According to r2SCAN, Ta2MnFe3 in R-3m has an unscreened Drude plasma energy of 3.56 eV, a lowest plasmon energy of 20.57 eV, a solar-weighted absorptance of an optically thick sample of 39 %, a visible light transmission (VLT) through a 10 nm film of 14 %, a width of the hyperbolic frequency range of 0.00 eV and an average interband ε₂ between 800 and 2500 nm of 40. According to r2SCAN, La2Sc2Ge2C in I4/mmm has a lightness (L*) of 69, a redness (a*) of 2, a b* value of 3 and a C* of 4. According to r2SCAN, TiFeIrSn in F-43m has a Ti 3d projected DOS at the Fermi level (states/eV per Ti atom) of 0.30, a Fe 3d projected DOS at the Fermi level (states/eV per Fe atom) of 0.58, an Ir 5d projected DOS at the Fermi level (states/eV per Ir atom) of 0.22, a Sn 5s projected DOS at the Fermi level (states/eV per Sn atom) of 0.015 and a Sn 5p projected DOS at the Fermi level (states/eV per Sn atom) of 0.12. According to r2SCAN, BaPbSi2O6 in Cmcm has an electron effective mass m_n* (density of states) of 1.5 m0, a conduction-band effective DOS at 300 K of 4.6e+19 per cm³, a ΔE to next CB of 0.29 eV, a hole effective mass m_h* of 3.6 m0, a density-of-states mass m_d* for holes of 8.1 m0 and an effective density of states for holes at T = 300 K of 5.8e+20 per cm³. At the r2SCAN+rVV10 level, Rb2CeNp2S6 in C2/m shows an occupation n_4p per Rb atom of 6.0, a DOS-weighted average of E − E_VBM over occupied Rb 4p states of -11.33 eV, an occupation n_5d per Ce atom of 2.0, an occupation n_4f per Ce atom of 1.1, a DOS-weighted average of E − E_VBM over occupied Ce 4f states of -0.89 eV and an occupation n_6d per Np atom of 2.0. At the r2SCAN level, Hf4C2BiSb in P-6m2 shows a Hf 5d projected DOS at the Fermi level (states/eV per Hf atom) of 0.48, a C 2p projected DOS at the Fermi level (states/eV per C atom) of 0.069, a Bi 6s projected DOS at the Fermi level (states/eV per Bi atom) of 0.025, a Bi 6p projected DOS at the Fermi level (states/eV per Bi atom) of 0.43, a Sb 5s projected DOS at the Fermi level (states/eV per Sb atom) of 0.016 and a Sb 5p projected DOS at the Fermi level (states/eV per Sb atom) of 0.52. At the r2SCAN level, MgRhIn4 in I4/mcm shows an occupation n_4d per Rh atom of 8.5, a Rh 4d-band center vs. E_F (occupied states) of -2.36 eV, an occupation n_5s per In atom of 1.2, an In 5s-band center vs. E_F (occupied states) of -5.36 eV, an occupation n_5p per In atom of 2.1 and an In 5p-band center vs. E_F (occupied states) of -3.19 eV. According to r2SCAN, Fe2TiGa in Fm-3m has a ρ of 7.19 g cm⁻³. According to r2SCAN, PbC4NH5S2 in P-1 has a mean net atomic charge of N from Bader analysis of -1.14 e, a mean net atomic charge of H from Bader analysis of 0.18 e, a mean net atomic charge of Pb from Bader analysis of 1.06 e, a mean net atomic charge of C from Bader analysis of 0.00 e and a mean net atomic charge of S from Bader analysis of -0.41 e. According to r2SCAN+U, Mn3Nb6O11 in P-3m1 has an electron effective mass m_n* (density of states) of 3.1 m0, a conduction-band effective DOS at 300 K of 1.4e+20 per cm³, a gap to the next-higher conduction band in the same spin channel of 0.01 eV, a hole effective mass m_h* of 2.7 m0, a density-of-states mass m_d* for holes of 4.2 m0 and an effective density of states for holes at T = 300 K of 2.2e+20 per cm³. According to r2SCAN, Fe3Rh2 in I4/mmm has an average interband ε₂ between 800 and 2500 nm of 24. According to r2SCAN+rVV10, NiPdS4 in C2/c has a 46 component of the elastic stiffness tensor in Voigt notation of -1.7 GPa. According to r2SCAN shifted to the HSE06 gap, Rb2IrAgH6 in P-3m1 has a direct absorption onset at α = 1 μm⁻¹ of 4.29 eV, a calculated absorption threshold measured from the band-gap energy of 0.28 eV, a direct absorption onset at α = 10 μm⁻¹ of 4.34 eV, an α at 589 nm (direct transitions only) of 0.00 per μm and an ideal solar cell efficiency for a 0.5 μm thick absorber with direct absorption only of 0.0 %. At the r2SCAN level, LaRuPN in P4/nmm shows a bulk modulus B of 177 GPa. According to r2SCAN, Y6CoSn2 in Imm2 has an Y 4d projected DOS at the Fermi level (states/eV per Y atom) of 0.40, a Co 3d projected DOS at the Fermi level (states/eV per Co atom) of 0.22, a Sn 5s projected DOS at the Fermi level (states/eV per Sn atom) of 0.009 and a Sn 5p projected DOS at the Fermi level (states/eV per Sn atom) of 0.23. According to r2SCAN, Ti2VCu in P4/mmm (remark: metallic, and in good metals electrons carry most of the heat) has a bulk modulus divided by modulus of rigidity of 2.67, a P-wave velocity V_P of 5.74 km s⁻¹, a transverse speed of sound of 2.87 km s⁻¹, a mean sound velocity v_m of 3.22 km s⁻¹, a Debye temperature T_D of 388 K and a minimum lattice thermal conductivity of 1.0 W/(m K).